When HfPtPdAu [I-4m2] is calculated with PET-OMAD-S (machine-learned potential), the volume per atom is 16.3 Å^3/atom.
We ran GFN1-xTB (tight binding) on InGa5As6 [P31m] (-1.5% uniaxial strain along [11-20]) and found that its volume per atom is 24.0 Å^3/atom.
When SrCd2N2 [P-3m1] is calculated with DFT (r2SCAN), the volume per atom is 16.5 Å^3/atom.
We ran r²SCAN+D3(BJ)-ATM on RbMg4SbBi2 [P4/mmm] and found that its volume per atom is 31.4 Å^3/atom.